DFT results

Ti₇Bi in I4/mmm, point defect Nb_Ti (next to 4 Bi and 8 Ti), substituted fraction x = 1/28 by DFT-HSE06 -> mean density of states in a window of roughly ±0.4 eV centred on EF 0.779 states/eV per atom
LiNi₂Si, (110) slab, with a thickness of about 10 Å by DFT-PBEsol -> E_vac − EF 4.1 eV
YCoC in P4₂/mmc by rMS-RPBEl -> mean density of states in a window of roughly ±0.4 eV centred on EF 0.519 states/eV per atom, spin polarization P close to the Fermi level -34.46 %, highest spin magnetic moment among all atomic sites 0.967 μ_B
ordered In₀.₂₅Al₀.₇₅Sb in Cm, (010) facet, 4.4 Å thick layer by DFT-HSE06 -> electron affinity χ 3.5 eV